Calculated properties

DyErGeCl2 [P3m1] by r2SCAN+rVV10 → E(VB) − E(VB−1) 0.00 eV
orthorhombic PZT 40/60 (Pb5Zr2Ti3O15) [Pmm2, No. 25] by r²SCAN → principal EFG component V_zz at the Zr site -6.35 ×10²¹ V/m², (V_xx − V_yy)/V_zz at the Zr site 0.24, magnitude of e²qQ/h at the Zr site 27.0 MHz, position of the highest-frequency peak in the zirconium NQR spectrum 8.01 MHz
BaCa2GeBr8 [P2/m] by r2SCAN+rVV10 → [10−1]-direction electron mass 0.32 mₑ, effective electron mass at 2° to the [101] direction 4.0 mₑ
monoclinic InSbBr6 [C2, No. 5] by r2SCAN+rVV10 → second-order elastic constant C46 -0.5 GPa
fluorite-type In2Pt by r²SCAN → interband ε_2 at 0.5 eV 30, interband ε_2 at 0.75 eV 26, interband ε_2 at 1 eV 23, interband ε_2 at 1.25 eV 15, interband ε_2 at 1.5 eV 7.1, interband ε_2 at 2 eV 4.4
ZnMn2Se4 [Fd-3m] by r²SCAN → DOS at E_F 0.39 per eV per atom
tetragonal Ag4Cu3 [I4/mmm, No. 139] by r²SCAN → interband ε_2 at 3 eV 5.0, interband ε_2 at 5 eV 4.2
trigonal AlMnLiF6 [P-31c, No. 163] by HSE06 → computed minimum direct band gap 6.79 eV
cubic Sc2Fe2O7 [Fd-3m, No. 227] by r2SCAN+U → absorption cross section per particle volume (C_abs/V) for a small sphere immersed in water, 400 to 700 nm 11 μm²/μm³, absorption cross section per particle volume (C_abs/V) for a small sphere immersed in water, 700 to 1350 nm 13 μm²/μm³
monoclinic AgRh2Ca8 [Cm, No. 8] by r²SCAN → rhodium 4d occupation number per atom 9.1, occupied Rh 4d band center relative to the Fermi level -1.83 eV, silver 4d occupation number per atom 9.9, occupied Ag 4d band center relative to the Fermi level -4.88 eV
tetragonal In2NaKBr8 [I-4m2, No. 119] by r2SCAN+rVV10 → conduction-band effective mass 0.42 mₑ
hexagonal Ga6Zr2Sc [P6/mmm, No. 191] by r²SCAN → interband ε_2 at 0.5 eV 27, interband ε_2 at 0.75 eV 25, interband ε_2 at 1 eV 29, interband ε_2 at 1.25 eV 30, interband ε_2 at 1.5 eV 24, interband ε_2 at 2 eV 22